According to DFT-PBE, KLaHf2O6 [Pmm2] has a calculated band gap of 3.60 eV.
At the DFT-PBEsol level, K4InTaCl12 [R-3m] (+3% biaxial strain in the (0001) plane) shows a unit-cell edge length a of 7.255 Å, a lattice parameter c of 34.53 Å, a mass density of 2.777 g/cm3, a mean distance to the closest neighbouring atom of 2.593 Å, a shortest center-to-vertex distance in the Ta coordination polyhedron of 2.357 Å and a maximum distance from Ta to its first-shell neighbors of 2.357 Å.
At the PBE+D3(BJ) level, 8H-ZnS (ε = +4.5% along [0001], all other strain components zero) shows a calculated direct band gap of 1.734 eV. When unstrained ZnS (8H, P63mc) is measured, the band gap is 3.83 eV.
According to DFT-PBEsol, Pt8In2Te [P4/mmm] (-4.5% biaxial strain in (001), no Poisson relaxation) has a calculated band gap of 0.00 eV.
At the PBE+D3(BJ) level, WTaS3Se [Cm] shows a formation energy per atom of -0.95 eV atom⁻¹.
According to DFT (LDA), Sn2Ge5Si [I-42m] (+2% biaxial strain in the (001) plane, other dimensions held) has a strain energy of 8.809 meV/atom and an average in-plane stress (tensile positive) of 2.796 GPa.
According to MACE-MPA-0 (machine-learned potential), WAsBr [P-6m2] (remark: doubtful: it includes the strain energy of another functional's geometry) has a formation energy per atom of 0.12 eV atom⁻¹.
According to PET-OMat-S (machine-learned potential), Pd2Ag3 [P4/mmm] has a lowest zone-center optical phonon frequency (negative if imaginary) of 52.45 cm⁻¹.
At the DFT-r2SCAN level, Ti3N2O3 [Cm] (biaxially strained by +0.5% in the (010) plane) shows a unit-cell edge length a of 9.754 Å, a cell parameter along the b axis of 3.815 Å, a lattice parameter c of 9.894 Å, a mass density of 3.962 g/cm3, a mean distance to the closest neighbouring atom of 1.939 Å and a shortest center-to-vertex distance in the N coordination polyhedron of 1.970 Å.
At the DFT-PBEsol level, ErSi2 [P6/mmm] (remark: doubtful) shows an electronic DOS in a window of about ±0.2 eV centered on the Fermi energy of 2.145 states/eV per atom and an average Fermi velocity of 1.005 10⁵ m/s.
According to DFT (LDA), Al3BSb2As2 [Pmm2] has a formation energy per atom of -0.04 eV atom⁻¹.
At the DFT-PBE level, ZnSiN2 [P3m1] (+2.25% biaxial strain in (0001), no Poisson relaxation) shows a mean distance to the closest neighbouring atom of 1.811 Å, a shortest center-to-vertex distance in the Zn coordination polyhedron of 1.979 Å and a maximum distance from Zn to its first-shell neighbors of 2.158 Å.
According to DFT (LDA), W2Ru3 [I4/mmm] has an electronic DOS in a window of about ±0.2 eV centered on the Fermi energy of 0.902 states/eV per atom.
According to DFT-PBEsol, Mg5Cu2O7 [C2/m] has an atomic volume of 9.3 A^3/atom.
According to DFT-PBE, WRe7 [Pmmm] has a calculated band gap of 0.00 eV.
According to DFT-r2SCAN, Ta2W2CN3 [Imm2] (+2.4% [100] uniaxial strain) has a maximum distance from C to its first-shell neighbors of 2.236 Å and an average lateral strain of -0.458 %.
According to PET-OMat-S (machine-learned potential), MgZnSSe [P3m1] (biaxially strained by +3% in the (0001) plane) has an atomic volume of 24.3 A^3/atom.
According to DFT-PBEsol, WReO6 [P4/mmm] has an electronic DOS in a window of about ±0.2 eV centered on the Fermi energy of 0.167 states/eV per atom.
At the PBE+D3(BJ) level, In2B4N3P3 [Amm2] (at p = 6 GPa) shows a maximum distance from In to its first-shell neighbors of 2.218 Å and a ΔV/V0 of -12.41 %.
According to DFT-PBEsol, TaSnS4 [Cmmm] (at p = 3 GPa) has an atomic volume of 21.0 A^3/atom.
According to DFT-PBE, CoNiPCl [P3m1] has an atomic volume of 15.9 A^3/atom.
At the WC level, La3BiAl2O9 [P4/mmm] (remark: doubtful) shows an electronic DOS in a window of about ±0.4 eV centered on the Fermi energy of 0.281 states/eV per atom.
At the revTPSS level, GeSi5C5Sn [P3m1] (+1% biaxial strain in (0001), no Poisson relaxation) shows an electronic DOS in a window of about ±0.4 eV centered on the Fermi energy of 0.114 states/eV per atom.
At the PW91 level, InGaAlSb3 [P3m1] shows an atomic volume of 32.6 A^3/atom.
According to DFT (LDA), Al2O2Se [I4/mmm] has an atomic volume of 12.0 A^3/atom.
At the DFT-PBE level, K2PtC2 [P-3m1] (biaxially strained by -2% in the (0001) plane) shows a lattice strain perpendicular to the (0001) planes of 0.130 %.
According to MACE-MPA-0 (machine-learned potential), Dy3AlN [Pm-3m] has a formation energy per atom of -0.95 eV atom⁻¹.
At the PET-OMAD-S (machine-learned potential) level, YCu4Al8 [I4/mmm] (biaxially strained by +1.5% in the (001) plane) shows a strain energy of 3.732 meV/atom and an average in-plane stress (tensile positive) of 2.605 GPa.
At the DFT-PBE level, NaBiF2Br2 [P4mm] (+1% biaxial strain in the (001) plane) shows an atomic volume of 20.3 A^3/atom.
At the vdW-DF-C09 level, GaBP2 [P3m1] shows a lowest zone-center optical phonon frequency (negative if imaginary) of 111.1 cm⁻¹.
At the DFT (LDA) level, zinc-blende GaSb [F-43m] (remark: doubtful: the gap is so narrow that the bands may be crossed or inverted) shows a calculated band gap of 0.04 eV. Experiment gives it a band gap of 0.7 eV (sphalerite).
At the DFT-PBEsol level, VNbCN [R3m] (remark: doubtful: it includes the strain energy of another functional's geometry) shows a formation energy per atom of -0.87 eV atom⁻¹.